Simulation summary

Crystal  Symmetry  Method  Maximum phonon frequency at Γ (simulation cell) [cm⁻¹]
La₂Lu₂S₄TeSe  C2, no. 5  DFT (PBEsol)  323.1